Calculated properties

orthorhombic Pd₂PtSn₂ (Cmc2₁) | DFT (r2SCAN) | abs. cross section per particle volume (small sphere in water, 400–700 nm) 18 μm²/μm³ | abs. cross section per particle volume (small sphere in water, 700–1350 nm) 5.3 μm²/μm³
monoclinic Sn₄SbTe₂S (P2/m) | r2SCAN+rVV10 | abs. cross section per particle volume (small sphere in water, 400–700 nm) 8.8 μm²/μm³ | abs. cross section per particle volume (small sphere in water, 700–1350 nm) 2.3 μm²/μm³
monoclinic La₄IrSn (C2/c) | DFT (r2SCAN) | abs. cross section per particle volume (small sphere in water, 400–700 nm) 16 μm²/μm³ | abs. cross section per particle volume (small sphere in water, 700–1350 nm) 5.3 μm²/μm³
cubic YbPd₃B (Pm-3m) | DFT (r2SCAN) | abs. cross section per particle volume (small sphere in water, 400–700 nm) 21 μm²/μm³ | abs. cross section per particle volume (small sphere in water, 700–1350 nm) 9.5 μm²/μm³
Co5Pd (Cmmm) | DFT (r2SCAN) | abs. cross section per particle volume (small sphere in water, 400–700 nm) 14 μm²/μm³ | abs. cross section per particle volume (small sphere in water, 700–1350 nm) 3.8 μm²/μm³
rhombohedral BaSn₂As₂ (R-3m) | r2SCAN+rVV10 | abs. cross section per particle volume (small sphere in water, 400–700 nm) 7.0 μm²/μm³ | abs. cross section per particle volume (small sphere in water, 700–1350 nm) 2.1 μm²/μm³
orthorhombic CaIr₂Al₃ (Cmcm) | DFT (r2SCAN) | abs. cross section per particle volume (small sphere in water, 400–700 nm) 26 μm²/μm³ | abs. cross section per particle volume (small sphere in water, 700–1350 nm) 6.8 μm²/μm³
tetragonal Pd₅GeBi (P4/mmm) | DFT (r2SCAN) | abs. cross section per particle volume (small sphere in water, 400–700 nm) 17 μm²/μm³ | abs. cross section per particle volume (small sphere in water, 700–1350 nm) 4.4 μm²/μm³
hexagonal HfGe₂ (P6₂22) | DFT (r2SCAN) | abs. cross section per particle volume (small sphere in water, 400–700 nm) 11 μm²/μm³ | abs. cross section per particle volume (small sphere in water, 700–1350 nm) 4.3 μm²/μm³
hexagonal Mg₂TiZn₆ (P6/mmm) | DFT (r2SCAN) | abs. cross section per particle volume (small sphere in water, 400–700 nm) 11 μm²/μm³ | abs. cross section per particle volume (small sphere in water, 700–1350 nm) 3.3 μm²/μm³
Ta5Se2 (I4/mmm) | r2SCAN+rVV10 | abs. cross section per particle volume (small sphere in water, 400–700 nm) 15 μm²/μm³ | abs. cross section per particle volume (small sphere in water, 700–1350 nm) 5.2 μm²/μm³
orthorhombic La₃Cu₄Ge₄ (Immm) | DFT (r2SCAN) | abs. cross section per particle volume (small sphere in water, 400–700 nm) 11 μm²/μm³ | abs. cross section per particle volume (small sphere in water, 700–1350 nm) 4.3 μm²/μm³
Sc6Pd5Zn (Cmmm) | DFT (r2SCAN) | abs. cross section per particle volume (small sphere in water, 400–700 nm) 30 μm²/μm³ | abs. cross section per particle volume (small sphere in water, 700–1350 nm) 6.9 μm²/μm³
cubic Fe₃Al (Pm-3n) | DFT (r2SCAN) | abs. cross section per particle volume (small sphere in water, 400–700 nm) 18 μm²/μm³ | abs. cross section per particle volume (small sphere in water, 700–1350 nm) 5.0 μm²/μm³
PdPt2Ga2 (C2/m) | DFT (r2SCAN) | abs. cross section per particle volume (small sphere in water, 400–700 nm) 20 μm²/μm³ | abs. cross section per particle volume (small sphere in water, 700–1350 nm) 4.9 μm²/μm³
PdTeS (C2/m) | DFT (r2SCAN) | abs. cross section per particle volume (small sphere in water, 400–700 nm) 28 μm²/μm³ | abs. cross section per particle volume (small sphere in water, 700–1350 nm) 3.0 μm²/μm³
monoclinic Y₈PtGa₂ (C2/m) | DFT (r2SCAN) | abs. cross section per particle volume (small sphere in water, 400–700 nm) 20 μm²/μm³ | abs. cross section per particle volume (small sphere in water, 700–1350 nm) 5.4 μm²/μm³
tetragonal YbCuSb₂ (P4/nmm) | DFT (r2SCAN) | abs. cross section per particle volume (small sphere in water, 400–700 nm) 21 μm²/μm³ | abs. cross section per particle volume (small sphere in water, 700–1350 nm) 6.0 μm²/μm³
orthorhombic Y₄Au₃Sn (Pmm2) | DFT (r2SCAN) | abs. cross section per particle volume (small sphere in water, 400–700 nm) 27 μm²/μm³ | abs. cross section per particle volume (small sphere in water, 700–1350 nm) 6.3 μm²/μm³
BaMgAgSn2 (I-4m2) | DFT (r2SCAN) | abs. cross section per particle volume (small sphere in water, 400–700 nm) 15 μm²/μm³ | abs. cross section per particle volume (small sphere in water, 700–1350 nm) 7.8 μm²/μm³
rhombohedral Y₃Cu₂Ga₇ (R-3m) | DFT (r2SCAN) | abs. cross section per particle volume (small sphere in water, 400–700 nm) 9.3 μm²/μm³ | abs. cross section per particle volume (small sphere in water, 700–1350 nm) 3.7 μm²/μm³
cubic TbB₆ (Pm-3m) | DFT (r2SCAN) | abs. cross section per particle volume (small sphere in water, 400–700 nm) 13 μm²/μm³ | abs. cross section per particle volume (small sphere in water, 700–1350 nm) 24 μm²/μm³
orthorhombic SnP₂ (Cmmm) | DFT (r2SCAN) | abs. cross section per particle volume (small sphere in water, 400–700 nm) 17 μm²/μm³ | abs. cross section per particle volume (small sphere in water, 700–1350 nm) 9.1 μm²/μm³
tetragonal Mn₅Si (P4/mmm) | DFT (r2SCAN) | abs. cross section per particle volume (small sphere in water, 400–700 nm) 14 μm²/μm³ | abs. cross section per particle volume (small sphere in water, 700–1350 nm) 5.7 μm²/μm³